First-principles data

Crystal & Space group & Functional & Bulk elastic modulus [GPa] \\
\hline
Nb6MoPd & I4/mmm & MACE-MPA-0 (machine-learned potential) & 209 \\
PtSn & Pm$\bar{3}$m & AM05 & 142 \\
YLuIn$_2$Al$_4$ & P4/mmm & DFT (PBEsol) & 75 \\
Be$_3$Zn$_3$Se$_5$Te & P3m1 & DFT (PBEsol) & 67 \\